Calculated properties

When NaCuPO4 [P21/c] is calculated with r2SCAN, the effective mass of electrons is 12.00 m_0.